Simulation summary

When gaseous Ru(cyclo[CHCHCHCHN])(Si(OH)3) is calculated with ωB97M-V//ωB97X-D3(BJ), the lowest-energy spin multiplicity is 1.

We ran r2SCAN ΔSCF on r2SCAN+rVV10 geometries on an N atom (bonded to 2 C and Sn, and to Ti of the surface) of intact adsorbed Sn(NMe2)4 on TiN(100) (clean surface) (adsorbed at an areal density of 0.86/nm²) (remark: its lab check passed, but had no case like this; at best metastable, as a reacted form is lower) and found that its N 1s core-level binding energy relative to E_F (calibrated against one experimental peak) is 399.72 eV, its N 1s binding energy shift relative to the substrate peak is 2.50 eV, its initial-state contribution to the substrate-referenced nitrogen 1s binding-energy shift is 1.83 eV and its final-state contribution to the N 1s core-level shift relative to the substrate peak is 0.67 eV.

When a silver interstitial defect (Agᵢ) in 4H-SiC (4H polytype, charge 0, spin 1/2, about Cs symmetry, nucleus: Si with 4 C at 1.85 to 1.91 Å and 1 Si at 2.44 Å, 2.44 Å from the atom with the most spin) is calculated with r2SCAN on HSE06 geometries (remark: this charge is never the stable one; the isotropic part lacks core polarization), the Fermi-contact hyperfine coupling a for silicon-29 is -20.9 MHz and the anisotropic part b of the silicon-29 hyperfine interaction (where A∥ = a + 2b) is -0.46 MHz.

We ran HSE06 on r2SCAN+rVV10 geometries on 2H-MoS₂ (space group P63/mmc) with Ti replacing 4.17% of the Mo atoms (7.7×10²⁰ cm⁻³) (bulk layered structure, periodically repeated neutral impurities, r2SCAN+rVV10 lattice of the pure host, spin-orbit coupling not included) (remark: not checked against measurements; the valence band edge is ill-defined) and found that its calculated in-gap impurity band centroid above the valence band edge is 0.08 eV, its calculated E_bottom(in-gap impurity band) − E_V is 0.01 eV, its calculated E_max(in-gap impurity band) − E_v is 0.28 eV, its electron occupancy of the impurity band in the bandgap is 0.0 %, its in-gap IB weight on Ti is 12 % and its contribution from the neighbours of Ti to the impurity band in the band gap is 12 %.

When an O atom (bonded to 4 Zn; 3.24 Å from the defect) at an O vacancy holding two H (charge 0; as two H on metals; the missing O was bonded to 4 Zn; nearest metals Zn at 1.6 Å, Zn at 2.1 Å, Zn at 2.1 Å, Zn at 2.7 Å and Zn at 3.5 Å) in a-Ga-Zn-O (cation ratio Ga:Zn = 1:5) is calculated with HSE06 on r2SCAN geometries (remark: such values missed their lab check; a learned potential made the glass; includes a lasting rearrangement of the glass), the ¹⁷O quadrupolar coupling constant C_Q is 1.08 MHz.

We ran DD-PBE0 on a-In-Ta-O (In:Ta = 5:1) containing an H_i defect (mean over sites, E_F = E_c, versus ½H₂) (remark: a learned potential made the glass; not checked against measurements; single trapped electrons weren't searched, and may be lower in hybrids; some of its traps are shallow in r2SCAN, and may ionise in a larger cell) and found that its ΔE_f (charge -1) is 0.14 eV.

We ran binary-encounter-Bethe (BEB) theory on G0W0 levels//ωB97X-D3(BJ) on gaseous Ru(allyl)(CO)2 (name: (allyl)dicarbonylruthenium) (remark: not checked against measurements) and found that its maximum total electron-impact ionization cross section is 20.7 Å² and its electron energy at the peak of the ionisation cross section is 78 eV.

We ran HSE06 on lithium incorporated on the gallium sublattice next to lithium incorporated on the gallium sublattice (Li_Ga–Li_Ga) in monoclinic Ga₂O₃ (charge -1, spin 1/2, on the Ga site with 4 O at a mean 1.84 Å and the Ga site with 4 O at a mean 1.84 Å, about C2 symmetry, nucleus: Ga with 6 O at 1.94 to 2.10 Å, 1.94 Å from the atom with the most spin, mean of 2 alike) (remark: the isotropic part lacks core polarization) and found that its isotropic hyperfine parameter a(⁶⁹Ga) is -48.5 MHz and its ⁶⁹Ga anisotropic hyperfine parameter b (A∥ = a + 2b) is 0.49 MHz.

We ran r2SCAN+rVV10 on a Cl atom (bonded to Zr, and to Ti of the surface; one of 3 alike) of intact adsorbed ZrCl4 on OH-terminated anatase TiO₂(001) (4.7 terminal OH nm⁻²) (adsorbed at an areal density of 0.78/nm²) (remark: the real surface's full reconstruction is left out) and found that its bond length d(Cl-Zr) is 2.66 Å, its length of the Cl-Ti bond to the substrate is 2.45 Å and its height above the topmost non-hydrogen atom of the adsorbate-free surface is 0.8 Å.

When a Zn atom (neighbours O at 1.98, 1.99, 2.17 and 2.20 Å; H at 1.67 Å; nearest metal Zn at 2.92 Å; 1.67 Å from the defect) at interstitial H (charge -1; as H on metal; nearest metals Zn at 1.7 Å, Zn at 2.0 Å, In at 2.0 Å, In at 2.8 Å and Zn at 3.3 Å) in amorphous In-Zn oxide (In:Zn = 1:2) is calculated with HSE06 ΔSCF on r2SCAN geometries (remark: not checked against measurements; a learned potential made the glass; it may ionize in a larger cell; usually not the lowest form at this charge; without the cell's charged background, about 0.2 eV higher per unit of positive charge), the Zn 2p core-level binding energy shift relative to the Zn average in the defect-free film is -0.32 eV.

We ran transition-state theory with Eckart tunneling on r2SCAN-D4//ωB97X-D3(BJ) on the gas-phase reaction Ga(CH₃)₃ + CH₃SH → Ga(CH₃S)(CH₃)₂ + CH₄ (remark: the same calculation in ωB97M-V missed its lab check on rates) and found that its log₁₀ of the second-order rate constant (cm³ molecule⁻¹ s⁻¹) in the infinite-pressure limit at 100 °C is -16.9, its log₁₀ of the second-order rate constant (cm³ molecule⁻¹ s⁻¹) in the infinite-pressure limit at 200 °C is -16.4, its log₁₀ of the second-order rate constant (cm³ molecule⁻¹ s⁻¹) in the infinite-pressure limit at 300 °C is -15.9 and its log₁₀ of the second-order rate constant (cm³ molecule⁻¹ s⁻¹) in the infinite-pressure limit at 400 °C is -15.6.

When germanium atoms randomly occupying ruthenium lattice sites in Ru (space group P6₃/mmc) (3.1 defects per 100 lattice sites) is calculated with PBEsol, the minimum interatomic distance r_min for Ge-Ge pairs is 2.78 Å, the shortest Ge–Ru distance is 2.58 Å and the minimum interatomic distance r_min for Ru-Ru pairs is 2.58 Å.